## pyrite-type PtSb2 in Pa-3
r²SCAN results
elastic constant C12: 53.6 GPa
elastic constant C13: 53.6 GPa
lab value: C12 = 68 GPa (pyrite, single crystal, 298 K, ultrasonic pulse-echo)